| Formula | Case | Theory | Remark | Result |
|---|---|---|---|---|
| amorphous InGaZnO4 | In atom (bonded to 6 O at 2.15 to 2.28 Å), defect-free, quenched sample 1 | DFT (r2SCAN) | such values missed their lab check, which had only other elements; a learned potential made the glass | quadrupole coupling C_Q of ¹¹⁵In -135 MHz; field-gradient asymmetry η 0.27 |
| In-Ga-Zn oxide (amorphous, 1:4:1 metal atomic ratio) | Ga atom (neighbours O at 1.87, 1.88, 2.03 and 2.08 Å; H at 1.56 Å; nearest metal Ga at 2.90 Å; 1.56 Å from the defect) at an O vacancy holding one H (charge -1; as H on metal; the missing O was bonded to 3 Ga; nearest metals Ga at 1.5 Å, Ga at 1.6 Å, Ga at 2.1 Å, Ga at 2.7 Å and Ga at 3.4 Å) | LAK on r²SCAN geometries | such values missed their lab check; a learned potential made the glass; metals trap two of the electrons, and in HSE06 such forms are almost never as stable as charge +1 | quadrupole coupling C_Q of ⁷¹Ga 36.7 MHz; field-gradient asymmetry η 0.66 |